Computed values

1. K3Tl3Bi2 (Cmcm), (021) surface: DFT-r2SCAN surface energy γ 0.26 J/m²
2. (100) GaCrO$_{3}$ surface (C2/c): r2SCAN+U surface energy γ 1.51 J/m²
3. CaGeO3 perovskite (Pnma), (110) surface: DFT-r2SCAN surface energy γ 1.24 J/m²
4. (011) Rb$_{3}$Tl$_{3}$Bi$_{2}$ surface (Cmcm): DFT-r2SCAN surface energy γ 0.16 J/m²
5. (011) SrV$_{2}$O$_{6}$ surface (Pnma): DFT-r2SCAN surface energy γ 0.63 J/m²
6. (11$\bar{2}$3) GeSb$_{3}$Te$_{6}$ surface (R3): r2SCAN+rVV10 surface energy γ 0.27 J/m²
7. (10$\bar{2}$) GePN$_{3}$ surface (P2$_{1}$): DFT-r2SCAN (remark: may be polar) surface energy γ 1.76 J/m²
8. (10$\bar{1}$2) CaIn$_{2}$ surface (P6$_{3}$/mmc): DFT-r2SCAN surface energy γ 0.78 J/m²
9. (311) Zr$_{5}$N$_{2}$ surface (C2/c): DFT-r2SCAN surface energy γ 2.11 J/m²
10. MgCu4In (F-43m), (331) surface: DFT-r2SCAN surface energy γ 1.43 J/m²
11. Er9Fe10Ge10 (Immm), (001) surface: DFT-r2SCAN surface energy γ 1.49 J/m²
12. (310) Sc$_{3}$SnN surface (Pm$\bar{3}$m): DFT-r2SCAN surface energy γ 1.44 J/m²
13. (102) Pd$_{2}$NbAl surface (P4/mmm): DFT-r2SCAN surface energy γ 1.77 J/m²
14. (112) Cu$_{8}$As surface (I4/mmm): DFT-r2SCAN surface energy γ 1.33 J/m²
15. (111) LiMgVO$_{4}$ surface (Cmcm): DFT (LDA) surface energy γ 0.99 J/m²
16. (101) BeCdGe$_{2}$Sb$_{4}$ surface (I$\bar{4}$): DFT-r2SCAN (remark: may be polar) surface energy γ 0.62 J/m²
17. (0001) As$_{2}$SeS$_{2}$ surface (R$\bar{3}$m): r2SCAN+rVV10 surface energy γ 0.16 J/m²
18. (331) Ti$_{2}$WPd surface (Fm$\bar{3}$m): DFT-r2SCAN surface energy γ 2.58 J/m²
19. alumotantite (AlTaO$_{4}$), (010) slab: DFT-r2SCAN surface energy γ 1.40 J/m²
20. (110) CuZn$_{2}$AlSe$_{4}$ surface (I$\bar{4}$): DFT-r2SCAN (remark: may be polar) surface energy γ 0.54 J/m²
21. (01$\bar{1}$5) Ti$_{8}$C$_{5}$ surface (R$\bar{3}$m): DFT-r2SCAN surface energy γ 2.55 J/m²
22. SrLaMgRuO6 (11-1) surface (Pc): DFT-r2SCAN (remark: may be polar) surface energy γ 1.46 J/m²
23. (10$\bar{1}$4) Pb$_{2}$Sn$_{2}$As$_{3}$ surface (R$\bar{3}$m): r2SCAN+rVV10 surface energy γ 0.59 J/m²
24. (11$\bar{2}$0) RbRuF$_{6}$ surface (R$\bar{3}$m): DFT-r2SCAN surface energy γ 0.11 J/m²